Computed values

DFT-r2SCAN gives RaCuScS3 (space group Cmcm) a formation energy of -1.84 eV per atom.
r2SCAN+rVV10 gives Rb2HgU3S8 (space group Cm) a formation energy of -1.44 eV per atom.
r2SCAN+rVV10 predicts that rhombohedral Ba$_{4}$N$_{2}$Cl (space group R-3m, rhombohedral) has a formation energy of -1.22 eV per atom.
r2SCAN+rVV10 predicts that Rb5KBr6 (space group C2/m) has a formation energy of -1.98 eV per atom.
r2SCAN+U predicts that Na2MnGa2O6 (space group C2/m) has a formation energy of -2.07 eV per atom.
r2SCAN+rVV10 predicts that rhombohedral As$_{8}$Te$_{3}$ (space group R-3m, rhombohedral) has a formation energy of 0.04 eV per atom.
r2SCAN+rVV10 gives Rb₃Ce₂US₆ (space group C2/m) a formation energy of -2.00 eV per atom.
DFT-r2SCAN gives tetragonal Ca$_{2}$MnIr$_{3}$Ge$_{4}$ (space group P-4m2, tetragonal) a formation energy of -0.61 eV per atom.